DFT results

Ga2YBN4 (P3m1) by rev-vdW-DF2 → electron effective mass 0.53 m0
antifluorite potassium selenide (Fm-3m), +1.5% biaxial strain in the (001) plane by DFT-PBEsol → theoretical band gap 2.04 eV
Sn2ZrTiO6 (Amm2) by DFT (r2SCAN) → a 7.839 Å, lattice constant b 5.816 Å, unit-cell parameter c 6.043 Å, density 5.697 g cm⁻³, mean nearest-neighbour (NN) spacing 1.965 Å, minimum first-shell distance around Sn 2.161 Å
AgAuCuSn (P3m1) by DFT (LDA) → mean density of states in a window of roughly ±0.2 eV centred on EF 0.395 states/eV per atom, average Fermi velocity 8.954 10⁵ m/s